First-principles data

When CH3O adsorbed on CO-precovered Ru(0001) with 9.8 CO per nm² (1.02 nm² cell) is calculated with r2SCAN+rVV10//rev-vdW-DF2 (remark: the same calculation in rev-vdW-DF2 missed its lab check on clean surfaces), the formation energy (against CH4(g), H2O(g) and H2(g)) is 0.16 eV and the change in adsorption energy from the clean surface (positive if weaker) is -0.16 eV.
When the reaction O-H* + O-TiF3* → (O)2TiF2* + HF (later ligand exchange; following O-H* + TiF4 → O-TiF3* + HF; the grafted Ti is bonded to one O and one OH of the surface) on hydroxylated anatase TiO2(001) with 4.7 terminal OH/nm² (1.28 nm² cell) is calculated with rev-vdW-DF2//r2SCAN+rVV10 (remark: r2SCAN+rVV10 missed its lab check on barriers), the activation barrier is 0.62 eV, the reverse barrier (from the adsorbed products) is 0.16 eV and the overall barrier (largest rise from any state to a later one, desorption included) is 0.75 eV.
We ran r2SCAN meta-GGA on F diffusion along the coherent interface of W(001) with TiN(001) (matched at 1:1 surface cells, rotated by 0°, TiN strained by 5.9% and 5.9%) (remark: this method missed its lab check; an idealized interface; metastable, as the host can rebuild around the defect) and found that its migration barrier of the interstitial F (along [010]) is 0.73 eV and its migration barrier of the interstitial F (along [-100]) is 0.73 eV.
We ran r2SCAN with semicore states on a Zn atom (bonded to 4 O at 1.91 to 2.04 Å) in a-Ga-Zn-O (cation ratio Ga:Zn = 1:2) (defect-free, quenched sample 3) (remark: such values missed their lab check; a learned potential made the glass) and found that its quadrupole coupling C_Q of ⁶⁷Zn is 15.6 MHz.
We ran LAK on r2SCAN geometries on a Zn atom (bonded to 4 O; 2.87 Å from the defect) at interstitial H (charge +1; as a hydroxyl; nearest metals In at 2.6 Å, Zn at 2.7 Å, In at 2.8 Å, Zn at 2.9 Å and In at 3.0 Å) in amorphous In-Ga-Zn oxide (In:Ga:Zn = 1:2:1) (remark: such values missed their lab check; a learned potential made the glass; the sign means little, as η is near 1) and found that its quadrupole coupling C_Q of ⁶⁷Zn is 15.1 MHz.
We ran RPBE//rev-vdW-DF2 on splitting of SiH2OCH(CH3)2* into CH3CH(CH3)O* + SiH2* on the mixed silicon/titanium-terminated Ti5Si3(0001) surface (remark: the program warned about an electronic state; the barrier may be too low, as DFT didn't follow the whole path) and found that its activation barrier from the adsorbed reactant is 0.41 eV.
We ran rev-vdW-DF2 on the band of the O-H stretch of weakly hydrogen-bonded OH bonded to Si (the higher in wavenumber of 2 such; 2 modes per cell) at the reacting site before the step O-H* + Hf(OEt)4 → O-Hf(OEt)3* + EtOH on α-cristobalite SiO2(101) slab bearing 4.9 single silanols (≡Si-OH) per square nanometer of surface (1.6 nm² cell) and found that its mean length of the stretching bonds is 0.976 Å.
When one calcium atom on an unsupported 1H-phase NbS2 monolayer with one sulfur vacancy on the upper side is calculated with rev-vdW-DF2 (remark: the same calculation in r2SCAN+rVV10 missed its lab check), the binding energy (at its deepest site, against the free atom, positive if bound) is 4.45 eV, the energy relative to the free atom (at the transition state for passing through) is -0.50 eV, the energy relative to bulk Ca (at its deepest site) is -2.58 eV, the energy relative to bulk Ca (at the transition state for passing through) is 1.37 eV, the energy relative to an adatom on the pristine sheet (at its deepest site) is 0.73 eV and the energy relative to an adatom on the pristine sheet (at the transition state for passing through) is 4.68 eV.
We ran PBE0-D3(BJ)//ωB97X-D3(BJ) on SiHCl2CH3 + HCl → SiHCl3 + CH4 (gas-phase protonolysis) and found that its reaction enthalpy at 298 K is -79.1 kJ/mol.
We ran HSE06 on r2SCAN geometries on an O atom (bonded to 1 In, 1 Ga and 1 Zn; 1.48 Å from the defect) at interstitial H (charge -1; as a hydroxyl; nearest metals Ga at 2.3 Å, Zn at 2.6 Å, In at 2.7 Å, Ga at 2.7 Å and Ga at 3.0 Å) in a-InGaZnO (In:Ga:Zn = 3:2:1) (remark: such values missed their lab check; a learned potential made the glass; it may ionize in a larger cell; metals trap two of the electrons, and in HSE06 such forms are almost never as stable as charge +1; the sign means little, as η is near 1) and found that its quadrupole coupling C_Q of ¹⁷O is -2.90 MHz.
We ran RPBE on r2SCAN geometries on Ga diffusing interstitially in Ti2AlN (P6_3/mmc) (remark: not checked against measurements) and found that its migration barrier (within the (001) plane) is 0.13 eV, its upper bound on the migration barrier (in all three dimensions) is 7.64 eV and its solution energy at the highest saddle (against bulk Ga) is 1.86 eV.
We ran r2SCAN+rVV10 on a ferroelectric Pca2_1 Hf0.5Zr0.5O2(001) film sandwiched between Cr(110) electrodes under short-circuit conditions (8 cation planes thick, ordered alloy, bcc Cr strained to fit the film, abrupt single-domain model, polarization counted from cubic fluorite, polarized from bottom to top, with one O moved from the film's outermost layer into the electrode at the top interface, one per 79 Å², neutral cell, planes counted from the interface that the polarization points away from) (remark: not checked against measurements; the electrode is strained by up to 5.4%) and found that its density of states at the Fermi level in cation plane 1 is 0.10 per eV per cation, its density of states at the Fermi level in cation plane 2 is 0.0068 per eV per cation, its density of states at the Fermi level in cation plane 3 is 0.00031 per eV per cation, its density of states at the Fermi level in cation plane 4 is 2.8e-05 per eV per cation, its density of states at the Fermi level in cation plane 5 is 5.5e-05 per eV per cation and its density of states at the Fermi level in cation plane 6 is 0.00071 per eV per cation.
When an O atom (bonded to 4 Zn; 2.86 Å from the defect) at an O vacancy with one H 2.6 Å away (charge -1; as H on metal; the missing O was bonded to 1 Ga and 2 Zn; the metals nearest to the vacant site are Zn at 1.4 Å, Zn at 1.5 Å, Zn at 1.8 Å, Ga at 2.5 Å and Zn at 2.9 Å) in a-Ga-Zn-O (cation ratio Ga:Zn = 1:5) is calculated with HSE06 on r2SCAN geometries (remark: such values missed their lab check; a learned potential made the glass; it may ionize in a larger cell; metals trap two of the electrons, and in HSE06 such forms are almost never as stable as charge +1), the quadrupole coupling C_Q of ¹⁷O is -2.52 MHz.
We ran r2SCAN+rVV10 on the reaction Si-O + H2S → Si-SH + H-O of one molecule with one Si-O bond in amorphous porous organosilicate (SiCOH) with a 2:3 molar ratio of methyl groups to silicon (Si27C18O45H54 structural model) (at one 1.61 Å bond picked as typical, with the attacked Si bonded to 4 O, and the leaving O to 2 Si at an angle of 149° to the bond, with the molecule beside it, before it reacts) (remark: the glass is a bond-switching model) and found that its distance from the attacked Si to the leaving O is 1.61 Å, its distance from the attacked Si to the molecule's S is 5.12 Å, its distance from the molecule's S to the transferred H is 1.34 Å and its distance from the leaving O to the transferred H is 3.70 Å.
We ran rev-vdW-DF2 on chlorine-assisted abstraction CH3OH* + Cl* → CH3O* + HCl* on Mo(110) precovered with 8.9 Cl per nm² (1.12 nm² cell) (remark: this method missed its lab check on clean surfaces' barriers; the layer rearranges into a higher form than its reference, and a lower one may exist; the saddle has no imaginary mode on a rigid slab) and found that its reverse activation barrier from the separately adsorbed products is 0.80 eV.
When layered hexagonal (held flat) Al0.67Sc0.33N with Ca on 8.33% of the cation sites and Si on 8.33% of the cation sites (stress-free, one quasi-random Al24Sc16Si4Ca4N48 cell) is calculated with r2SCAN+rVV10, the volume per cation site is 22.83 Å³ and the c/a ratio is 1.226.